Calculated properties

[vdW-DF-cx] trigonal Zn2Cd3MgS6 (space group P31m, no. 157), (10-10) facet, d_slab = 6.0 Å: computed band-gap energy = 2.64 eV
[TM] orthorhombic Sr3As2 (tristrontium diarsenide) (space group Immm, no. 71), (010) facet, d_slab = 8.9 Å: EA = 2.91 eV
[r²SCAN+rVV10] rhombohedral SnS2 (stannic sulfide) (space group R-3m, no. 166), lutetium substitutional on tin (site 1 of 2), 1/12 substitution: total spin moment ms of the cell = 1 μB, max. atomic spin moment ms = 0.113 μB
[LDA] orthorhombic Pb2U (space group Cmmm, no. 65): density of states within about 0.2 eV of the Fermi energy = 2.366 states/eV per atom, spin polarisation of the electronic states near the Fermi level = 69.30 %, max. atomic spin moment ms = 2.344 μB
[HSE06] Ca3LaPt8 (space group P1), neutral Pt vacancy (site 4 of 4), 36-atom cell, from the pure elements (remark: doubtful: it includes the strain energy of another functional's geometry): ΔEf = 2.47 eV
[LDA] CaAuInGa (space group Cmc21): density of states within about 0.2 eV of the Fermi energy = 0.329 states/eV per atom
[WC] Ti2SnO6 (space group P-31m), (10-11) surface, 12.4 Å film: computed lowest direct band-gap energy E_dir = 2.429 eV
[PET-OMat-S (machine-learned potential)] monoclinic Li12PtNi (space group P2/m, no. 10): bulk modulus B0 = 24 GPa
[vdW-DF2] orthorhombic Al6Ni3Co2Ru (space group Pmm2, no. 25), neutral ruthenium on the cobalt site (next to 8 Al, 3 Co and 3 Ni), simulation box of 24 atoms (remark: doubtful): total spin moment ms of the cell = 0.146 μB, max. atomic spin moment ms = 0.096 μB
[r²SCAN+SOC] tetragonal Ru2WTi3 (space group P4/mmm, no. 123), (110) facet, d_slab = 4.3 Å: electron work function = 4.14 eV
[r2SCAN] monoclinic ScLu2Mg3N3O3 (space group C2/m, no. 12): CBM effective mass = 0.25 m0
[OFR2] tetragonal Ag2NaAsO4 (space group I-42m, no. 121): CBM effective mass = 0.28 m0
[PBEsol] rhombohedral SnNi5 (space group R32, no. 155), zinc substitutional on nickel (next to 9 Ni and 3 Sn), 1/20 substitution: unit-cell parameter a = 4.444 Å, c-axis length = 12.51 Å, mean dopant–neighbour distance over the 12 closest atoms = 2.574 Å, change in average atomic volume = 1.080 %
[PBEsol] PdPtSn (space group P31m), neutral Sn vacancy (next to 3 Pd and 6 Pt), 27-atom cell, from the pure elements: ΔEf = 2.65 eV
[r2SCAN] monoclinic Cu2Pd2Ba3 (space group C2/m, no. 12), (010) facet, d_slab = 6.6 Å: surface formation energy = 0.76 J/m^2
[PET-OMat-S (machine-learned potential)] orthorhombic Sc4PAsSb2 (space group Imma, no. 74): bulk modulus B0 = 76 GPa
[r2SCAN] rhombohedral CoFe2Mn2 (space group R-3m, no. 166), (10-11) facet, d_slab = 8.4 Å (remark: doubtful: the cell isn't fully relaxed): electron work function = 4.23 eV
[r²SCAN+D3(BJ)] monoclinic Ta2Te2Se (space group C2/m, no. 12), two-dimensional structure, 2 monolayers: electron work function = 4.86 eV
[HSE06] trigonal Sn2SrSe3 (space group P-3m1, no. 164): CBM effective mass = 0.19 m0
[r2SCAN] orthorhombic AlLa3O (space group Cmcm, no. 63), (100) facet, d_slab = 5.7 Å: average distance from each atom to its closest neighbor = 2.601 Å, geometric slab thickness excluding atomic radii = 4.037 Å, shortest interatomic distance = 2.396 Å
[r²SCAN+SOC] tetragonal BiCuCa (space group P4/nmm, no. 129), antimony substitutional on bismuth, 1/8 substitution (remark: doubtful: it includes the strain energy of another functional's geometry): ΔE_sub = -0.66 eV
[HSE06] hexagonal PbS (lead monosulfide) (space group P6_3/mmc, no. 194), bismuth substitutional on lead, 1/18 substitution: computed largest gap near EF = 0.325 eV, computed E_LUMO − E_HOMO = 0.000 eV [experimental value: undoped PbS (Fm-3m): band gap = 0.41 eV (direct)]
[HISS] FePb2C6N6 (space group P-3): computed band-gap energy = 5.32 eV
[PBEsol] monoclinic RhCoAs2S2 (space group P2_1, no. 4): E_onset (α = 10 μm⁻¹) = 1.371 eV, reflectance (589 nm) = 53.05 %, real refractive index (589 nm) = 5.170, absorption index k at 589 nm = 2.445, real refractive index (193 nm) = 1.233, absorption index k at 193 nm = 1.967